Simulation summary

We ran GGA-PBE on Hf2TiSe4Te2 (space group P3m1) (remark: doubtful: it includes the strain energy of another functional's geometry) and found that its formation enthalpy is -1.1 eV atom⁻¹.

When the (10-10) surface of MgAl (space group R-3m) (3.5 Å film) is calculated with LDA (remark: doubtful: it includes the strain energy of another functional's geometry), the γ_surf is 1.0 J/m2.

When the Ir-Rh-Pd compound IrRhPd2 (space group C2/m, #12) is calculated with GGA-PBEsol, the volume is 14 A^3/atom.

When the neutral Sb_{Ga} defect in GaAl2P2Sb (space group P3m1, #156) (relative to the pure elements, supercell of 24 atoms) is calculated with optB88-vdW (remark: doubtful: it includes the strain energy of another functional's geometry), the energy of formation is 2.6 eV.

We ran r²SCAN on the Al_{Si} defect (site 1 of 5) in Si5GeN8 (space group Pm, #6) (1 in every 10 substituted) (remark: doubtful: the moment doesn't fit the electron count, so bands are partly filled on this k-mesh) and found that its total magnetization of the cell is 0.756 Bohr magnetons and its maximum local spin moment is 0.180 Bohr magnetons.

We ran rev-vdW-DF2 on a (100)-oriented surface of cobalt zirconium silicide Co2ZrSi2 (space group I4/mmm, #139) (d_slab = 3.7 Å) (remark: doubtful: it includes the strain energy of another functional's geometry) and found that its γ_surf is 2.6 J/m2.

We ran PBE+D3 on a (11-20)-oriented surface of Zn2SeTe (space group P3m1, #156) (d_slab = 4.1 Å) and found that its VBM depth below vacuum is 5.7 eV.

We ran SevenNet-l3i5 (machine-learned potential) on BaSrPrSbO6 (space group F-43m) and found that its volume is 16 A^3/atom.

When the Pb_{Ca} defect in barium calcium titanium oxide BaCaTi2O6 (space group Pmm2, #25) (1 in every 4 substituted) is calculated with PET-OMAD-S (machine-learned potential), the substitution energy is 4.1 eV.

When a (001)-oriented surface of Ni2GeSi (space group P2_1, #4) (d_slab = 9.2 Å) is calculated with PET-OMat-S (machine-learned potential), the γ_surf is 0.7 J/m2.

When cubic cesium lead chloride is calculated with GGA-PBEsol, the formation enthalpy is -1.5 eV atom⁻¹.

We ran PET-OMAD-S+D3(BJ) (machine-learned potential) on ZrTiN2Cl2 (space group P2/m, #10) (remark: without LO-TO splitting) and found that its highest optical phonon frequency at Γ is 729 1/cm.

When the magnesium zinc oxide Mg3ZnO4 (space group Pm-3m, #221) is calculated with rigid-ion Morse (force field), the Hill-averaged shear modulus G_H is 103.5 GPa, the aggregate Young's modulus Y (VRH) is 258.7 GPa, the mixing enthalpy with respect to Fm-3m MgO and Fm-3m ZnO is 2.530 meV per atom, the ν_H is 0.251, the polycrystalline P-wave velocity is 8.345 km/s and the transverse elastic wave velocity in the polycrystal is 4.815 km/s.

When a (0001)-oriented surface of Mo-Pb compound MoPb2 (space group P6_222, #180) (d_slab = 7.6 Å) is calculated with GGA-PBEsol, the average nearest-neighbour interatomic distance is 2.879 Å, the height difference between the highest and lowest nuclei in the film is 5.446 Å and the minimum interatomic distance is 2.719 Å.

When a free-standing 2D crystal of FeNbO2Se2 (space group P2/m, #10) (2L) is calculated with LDA, the magnetization M is 0.5 μB/atom.

We ran PET-OMAD-S (machine-learned potential) on a (001)-oriented surface of niobium iridium silicide NbIrSi (space group Pnma, #62) (d_slab = 10.9 Å) and found that its γ_surf is 2.9 J/m2.